GGA-PBEsol run on niobium in Im-3m, No. 229, Ga on Nb's site at the 1/2⟨111⟩ screw dislocation, b = 1/2⟨111⟩, ξ ∥ ⟨111⟩, defect repeated periodically every 8.5 Å along the line finished: distance between Ga and its closest neighboring atom at the core = 2.73 Å, Löwdin atomic charge of Ga at the dislocation core = -0.80 e, separation between the most favourable binding site and the centre of the dislocation core = 3.2 Å, excess Voronoi volume of the lowest-energy site, evaluated in the undecorated dislocation core = 0.8 %
r²SCAN run on silicon in Fd-3m, No. 227, interstitial Ga at the perfect screw dislocation, Burgers vector 1/2⟨110⟩, line along ⟨110⟩, core structure: glide set, reconstructed with a double period, one defect per 15.4 Å of line finished: distance between gallium and its closest atom in the bulk, charge +1 = 2.48 Å, Löwdin charge of Ga in the bulk, charge state +1 = -0.04 e